{"compound": "C7H3F2N", "space_group": "P21/m", "method": "r²SCAN+D3(BJ)", "shortest N–neighbor distance in the first coordination shell [Å]": 1.156, "maximum first-shell N–neighbour separation r_max [Å]": 1.156}